Formula, Case, Theory, Remark, Log10 of the forward rate constant in s⁻¹ (200 °C), Log10 of the forward rate constant in s⁻¹ (300 °C), Log10 of the forward rate constant in s⁻¹ (400 °C)
"loss of one O atom from adsorbed MoO2Br2 to the Mo(110) surface, leaving MoOBr2* and O*, at a NH precoverage of 10.7 per nm²", slab area 1.12 × 10⁻¹⁴ cm² per cell, harmonic transition-state theory on rev-vdW-DF2, "this method missed its lab check on clean surfaces' barriers; the layer rearranges into a higher form than its reference, and a lower one may exist; the barrier may be far too high, as the path may not begin at the reactant's lowest pose; may be too fast, as any rise to the separated fragments isn't counted", -0.2, 2.0, 3.5
(CH3)2NNH2* dissociation to N(CH3)2* + NH2* on Ir(111) with 3.1 acac/nm² preadsorbed, "1.61 nm² cell, acac: acetylacetonate", harmonic transition-state theory on RPBE//rev-vdW-DF2, "the layer has a lower arrangement that the search missed; the layer rearranges into a higher form than its reference, and a lower one may exist; the search may have missed a lower arrangement of the layer; may be too fast, as any rise to the separated fragments isn't counted; the reactant is unbound in this method, so this means little", -12.5, -8.5, -5.7